First-principles data

At the PBE0 level, tetragonal As₄La₈PSb₃ (I4/mmm, no. 139) (+4.5% uniaxial strain along [001]) shows a theoretical direct band gap of 0.372 eV. According to MGGAC, Bi4Se4TeS (C2/m) has a theoretical Eg of 1.00 eV. At the DFT (r2SCAN) level, orthorhombic Tl₃GaAlSb₅ (thallium gallium aluminum antimonide) (Imm2, no. 44) (-1.6% biaxial strain in the (010) plane) shows a maximum first-shell Ga–neighbour separation r_max of 2.703 Å and an out-of-plane strain normal to (010) of 1.194 %. According to hybrid DFT (HSE06), hexagonal Be₂Hf intermetallic (P6/mmm, no. 191) (+0.75% uniaxial strain along [11-20]) has a mean atomic volume of 13.1 Å^3/atom.